Simulation summary

tetragonal CaC2 (space group I4/mmm)
functional: diffusion Monte Carlo on cohesion (with LDA's fixed nodes, against r2SCAN)
diffusion Monte Carlo correction to the cohesive energy: -0.05 eV/atom

orthorhombic Rb7O3F (space group Cmcm)
functional: diffusion Monte Carlo on cohesion (with LDA's fixed nodes, against r2SCAN)
diffusion Monte Carlo correction to the cohesive energy: 0.06 eV/atom

cubic K2B12H12 (space group Fm-3)
functional: diffusion Monte Carlo on cohesion (with LDA's fixed nodes, against r2SCAN)
diffusion Monte Carlo correction to the cohesive energy: -0.05 eV/atom

TeO3 (space group R-3c)
functional: diffusion Monte Carlo on cohesion (with LDA's fixed nodes, against r2SCAN+rVV10)
diffusion Monte Carlo correction to the cohesive energy: -0.53 eV/atom